Computed values

According to GGA-PBE, VCr2AlO6 (space group R3) (+1% biaxial strain in the (0001) plane) (remark: not the ground state) has a net magnetization of 0.80 μB/atom.

According to GGA-PBE, TaLaO₄ (space group No. 31) (remark: doubtful) has a mh* (harmonic average over directions) of 2.543 m_0.

According to DFT-LDA, Ge4SSe2Te (space group Pm) (+1% biaxial strain in the (001) plane) has a calculated bandgap energy of 0.68 eV.

According to GGA-PBEsol, CuPbS₂ (space group No. 123) has a formation energy of -0.10 eV per atom.

According to WC, hexagonal Li₃Sb has a calculated bandgap energy of 0.46 eV. In the lab, Li3Sb (P63/mmc) shows a band gap of 1.0 eV (hexagonal, n-type photocathode).

According to r²SCAN, ZnCd₂O₃ (space group No. 44) (remark: doubtful: the gap is so narrow that the bands may be inverted) has a mh* (harmonic average over directions) of 0.174 m_0.

At the SevenNet-0 (machine-learned potential) level, K₃SbNb₂O₉ (space group No. 123) shows a lowest zone-centre optic mode frequency (negative when imaginary) of -192.8 1/cm.

According to HSEsol, wurtzite CdSe has a calculated min. direct gap of 1.511 eV. In the lab, it shows a band gap of 1.74 eV (300 K).